Computed values

compound; system; theory; gain in potential energy (at 13.46 fs) [eV]; gain in potential energy (at 24.7 fs) [eV]; gain in potential energy (at 39.48 fs) [eV]; gain in potential energy (at 53.08 fs) [eV]; gain in potential energy (at 70.91 fs) [eV]; gain in potential energy (at 94.83 fs) [eV]
initially bare m-HfO2(-111) in which O has been exchanged for S, 0.8 per nm²; recoil ejection of Hf from the surface, kick along the outward normal to the Hf atom, which has 5 Hf-O and 1 Hf-S bonds to the surface and lies 1.13 Å below the highest atom, 1.31 nm² cell at 0 K, one trajectory after a recoil of 17.93 eV; r²SCAN molecular dynamics; 1.87; 3.63; 5.59; 7.49; 10.12; 12.12